HfO2 in Pca21, complex of hydrogen at an interstitial site and an yttrium substitutional on hafnium, q = +1, S = 1/2, approximately C1 symmetry; HSE (remark: the electron may be partly the host's own); net spin on all the H atoms 0.00 electrons; net spin on all the Hf atoms -0.04 electrons; net spin on all the O atoms 1.04 electrons; net spin on all the Y atoms 0.00 electrons
zinc-blende InP in F-43m, complex of hydrogen at an interstitial site and a silicon substitutional on indium, q = +1, S = 1/2, approximately C_3v symmetry; DD-PBE0 on HSE06 geometries (remark: this charge is never the stable one); net spin on all the H atoms 0.15 electrons; net spin on all the In atoms 0.11 electrons; net spin on all the P atoms 0.51 electrons; net spin on all the Si atoms 0.24 electrons
zircon (ZrSiO4), complex of hydrogen at an interstitial site and a lanthanum substitutional on zirconium, Q = +2, S = 1, ~C1; HSE (remark: the defect's images may have set the spin's place); net spin on all the H atoms 0.00 electrons; net spin on all the La atoms 0.01 electrons; net spin on all the O atoms 2.06 electrons; net spin on all the Si atoms -0.03 electrons; net spin on all the Zr atoms -0.04 electrons
ordered Hf0.5Zr0.5O2 in Pc, complex of hydrogen at an interstitial site and a scandium substitutional on hafnium, polar o-phase, (001) planes stacked Hf/Zr/Hf/Zr, q = +1, spin state S = 1/2, local symmetry ~C1; DD-PBE0 on HSE06 geometries; net spin on all the H atoms 0.00 electrons; net spin on all the Hf atoms -0.01 electrons; net spin on all the O atoms 1.04 electrons; net spin on all the Sc atoms -0.01 electrons; net spin on all the Zr atoms -0.02 electrons